Calculations on monoclinic Sn3PtS3Se3Te2 (space group Pm) with DFT (PBE) (remark: doubtful: it includes the strain energy of another functional's geometry) yield an energy of mixing from Pt4S3Se3Te2 and Sn4S3Se3Te2 in the Pm structure of 5.788 meV/atom.